CaCrF6 (R-3)
functional: r²SCAN+U
computed smallest direct gap: 1.26 eV

triclinic Cs3FeMnS4 (P1)
functional: DFT (PBE)
crystallographic density Dx: 3.41 g cm⁻³
atomization energy per atom: 3.56 eV per atom

cubic Cd3Cl3P (Pm-3m)
functional: hybrid DFT (HSE06)
computed smallest direct gap: 1.76 eV

tetragonal GdRh2Si2 (I4/mmm)
functional: DFT (PBE)
magnetic moment per atom: 0.00 μB/atom

tetragonal CuHf2Os2Sc2 (I4mm)
functional: DFT (r2SCAN)
mean atomic volume: 18.0 Å³ per atom

orthorhombic LiLuRh (Pnma)
functional: DFT (PBE)
mean atomic volume: 18.3 Å³ per atom

CsMn2AsS (Cmcm)
functional: DFT (PBE)
magnetic moment per atom: 0.00 μB/atom

Fe2Cl5 (C2/m)
functional: r²SCAN+rVV10
heat of formation: -1.13 eV per atom

hexagonal CGaN2Ti4 (P63/mmc)
functional: DFT (r2SCAN)
mean atomic volume: 11.4 Å³ per atom

rhombohedral RbTaF6 (rubidium hexafluorotantalate) (R-3m)
functional: DFT (PBE)
computed band gap: 6.27 eV

ReB (Cmcm)
functional: DFT (r2SCAN)
crystallographic density Dx: 16.29 g cm⁻³
atomization energy per atom: 6.95 eV per atom
density of states at the Fermi level: 0.43 per eV per atom

cubic Cs2SiF6 (cesium hexafluorosilicate) (Fm-3m)
functional: r²SCAN+rVV10
heat of formation: -3.48 eV per atom
observed: formation enthalpy -2801 kJ/mol (298 K)